First-principles data

magnesium monoxide, boron–boron defect pair (B_Mg–B_Mg), charge -1, spin 1/2, about C2v symmetry, nucleus: Mg with 6 O at 2.05 to 2.20 Å, 2.7 Å from the atom with the most spin, mean of 4 alike by DD-PBE0 on HSE06 geometries → ²⁵Mg NQCC 4.56 MHz, Voronoi spin population of the atom 0.002 electrons